Simulation summary

Q: What does rev-vdW-DF2 give for AlBNP in #156?
A: The enthalpy of formation is -0.08 eV atom⁻¹.

Task: estimate the PBEsol result for Hg₆Sb₃As in #166.
Answer: enthalpy of formation 0.23 eV atom⁻¹

Q: What does rev-vdW-DF2 give for CuSnAl₂S₅ in #156?
A: The enthalpy of formation is -0.77 eV atom⁻¹.

Task: estimate the PBE result for DyNi₂Ge in #62.
Answer: enthalpy of formation -0.63 eV atom⁻¹

Q: What does PBEsol give for Li₂PbIn in #225?
A: The enthalpy of formation is -0.30 eV atom⁻¹.

Q: What does r²SCAN+D3(BJ)-ATM give for PTaBr₈ in #10?
A: The enthalpy of formation is -0.83 eV atom⁻¹.

Q: What does PBEsol give for cubic GeTiO₃?
A: The enthalpy of formation is -2.05 eV atom⁻¹.

Task: estimate the LDA result for a free-standing 2D crystal of TiSnTaSe₆.
Answer: enthalpy of formation -0.65 eV atom⁻¹

Q: What does BLYP give for SbBa₃ in #225?
A: The enthalpy of formation is -0.40 eV atom⁻¹.

Q: What does MACE-MPA-0+D3(BJ) (machine-learned potential) give for InAl5Sb6 in P3m1?
A: The enthalpy of formation is -0.07 eV atom⁻¹.

Q: What does PET-MAD-S 1.6 (machine-learned potential) give for PbSnSeTe in #123?
A: The enthalpy of formation is -0.43 eV atom⁻¹.

Q: What does PBE+D3(BJ) give for Al₂B₂N₃P in #25?
A: The enthalpy of formation is -0.46 eV atom⁻¹.

Q: What does LDA give for GeSi₄C₅ in #160 (remark: doubtful: it includes the strain energy of another functional's geometry)?
A: The enthalpy of formation is 0.55 eV atom⁻¹.

Task: estimate the PET-OMAD-S (machine-learned potential) result for Ti4C3N in Pm-3m.
Answer: enthalpy of formation -1.23 eV atom⁻¹

Q: What does SevenNet-l3i5 (machine-learned potential) give for Ir2Si3 in P-3m1?
A: The enthalpy of formation is -0.49 eV atom⁻¹.

Q: What does rev-vdW-DF2 give for Mo₃ReS₅Se₃ in #156?
A: The enthalpy of formation is -0.76 eV atom⁻¹.

Q: What does optB88-vdW give for Ag₄Rh₂HgSi in #160?
A: The enthalpy of formation is -0.01 eV atom⁻¹.

Q: What does PBE give for V₃Se₄ in #12 (in the ferromagnetic phase) (remark: doubtful: it includes the strain energy of another functional's geometry)?
A: The enthalpy of formation is -0.71 eV atom⁻¹.

Task: estimate the PBE result for YVGe₃ in #65.
Answer: enthalpy of formation -0.26 eV atom⁻¹

Q: What does PBEsol give for BaSrZrPbO₆ in #216?
A: The enthalpy of formation is -2.59 eV atom⁻¹.

Task: estimate the PET-OMAD-S (machine-learned potential) result for Li₃BiTe₄ in #121.
Answer: enthalpy of formation -0.43 eV atom⁻¹

Task: estimate the r2SCAN result for In₂PSb in #156 (remark: doubtful: it includes the strain energy of another functional's geometry).
Answer: enthalpy of formation -0.25 eV atom⁻¹

Q: What does PET-OMat-S+D3(BJ) (machine-learned potential) give for Pd₃Nb₂Te₈ in #55?
A: The enthalpy of formation is -0.40 eV atom⁻¹.

Q: What does LDA give for TiCoCuAl in #25?
A: The enthalpy of formation is -0.26 eV atom⁻¹.

Q: What does r²SCAN+rVV10 give for Si6C5Ge in R3 (remark: doubtful: it includes the strain energy of another functional's geometry)?
A: The enthalpy of formation is -0.02 eV atom⁻¹.

Task: estimate the MACE-MPA-0 (machine-learned potential) result for CaSrSn2O6 in I-42m.
Answer: enthalpy of formation -2.36 eV atom⁻¹

Task: estimate the LAK result for GeSb₂Te₄ in #160 (remark: doubtful: it includes the strain energy of another functional's geometry).
Answer: enthalpy of formation 0.01 eV atom⁻¹
When GeSb2Te4 (phase not stated) is measured, the formation enthalpy is -0.136 eV/atom.

Q: What does r2SCAN give for Sn2CGe in P-4m2?
A: The enthalpy of formation is 0.62 eV atom⁻¹.

Q: What does LDA give for Ge₂Sb₂Se₂Te₃ in #8 (remark: doubtful: it includes the strain energy of another functional's geometry)?
A: The enthalpy of formation is -0.08 eV atom⁻¹.

Q: What does SevenNet-l3i5+D3(BJ) (machine-learned potential) give for Pb₂ZrTiO₆ in #44?
A: The enthalpy of formation is -2.42 eV atom⁻¹.

Task: estimate the PBE result for LuCuNI in #156 (remark: doubtful: it includes the strain energy of another functional's geometry).
Answer: enthalpy of formation -0.76 eV atom⁻¹

Task: estimate the SevenNet-l3i5 (machine-learned potential) result for KAlHf2S5O in Amm2.
Answer: enthalpy of formation -1.55 eV atom⁻¹